* monoclinic RuIrCo3 [Cm, no. 8]: r²SCAN average DOS within approximately ±0.4 eV of the Fermi level 1.081 states/eV per atom, spin polarization P close to the Fermi level -25.91 %, maximum site-projected spin moment 1.949 μB
* monoclinic SnBiSbTe4 [C2/m, no. 12], neutral tin vacancy defect, 42 atoms per supercell: rVV10 theoretical largest gap near EF 0.368 eV, theoretical ε(lowest unoccupied) − ε(highest occupied) 0.000 eV
* tetragonal InYAl2N4 [P-42m, no. 111]: PBE0@PBE theoretical largest gap near EF 3.149 eV, theoretical ε(lowest unoccupied) − ε(highest occupied) 3.149 eV
* monoclinic ordered InSe0.75S0.25 [P21, no. 4]: PET-MAD-S 1.6 (machine-learned potential) (remark: doubtful: it relaxed to a cell whose proportions differ from the given one's by over 8%) polycrystalline shear wave velocity 1.863 km s⁻¹, Debye temperature from elastic constants 205.3 K